[r²SCAN] tetragonal NbBiBa2O6 in I4/m, No. 87, neutral niobium vacancy, 40 atoms per supercell, pure elements as reference (remark: doubtful): formation energy = 11.07 eV
[BEEF-vdW] WPtCu in P4/nmm, (100) surface, 6.9 Å film (remark: doubtful: it includes the strain energy of another functional's geometry): surface energy = 2.42 J/m2
[LDA] tetragonal SnAg4Se5(0 0 1) surface in I4/m, No. 87, 8.2 Å thin film (remark: doubtful: it includes the strain energy of another functional's geometry): surface energy = 0.59 J/m2
[r²SCAN] tetragonal NbZr4N4(1 0 0) surface in I4/m, No. 87, 7.1 Å thin film: mean distance to the nearest neighbour = 2.144 Å, distance between the film's outermost nuclei = 6.413 Å, shortest distance between two atoms = 2.043 Å
[OFR2] Pt2Al3 in P-3m1, Ga substituting for Pt, 1 in 18 (remark: doubtful: it includes the strain energy of another functional's geometry): substitution energy = 2.67 eV
[HSE] orthorhombic MoCrAs2(0 1 0) surface in Pmc2_1, No. 26, 6.2 Å thin film: density of states within about 0.2 eV of the Fermi level = 0.261 states/eV per atom
[r²SCAN] LaZn5Ga7 in C2, neutral Ga vacancy (next to 5 Ga, 2 La and 5 Zn), 26-atom cell: mean outward shift of the defect site's first shell of neighbours = -0.103 Å, largest shift of a host atom = 0.261 Å
[GGA-PBEsol] YH2Cl in P6/mmm, (11-20) surface, 15.2 Å film: surface energy = 0.58 J/m2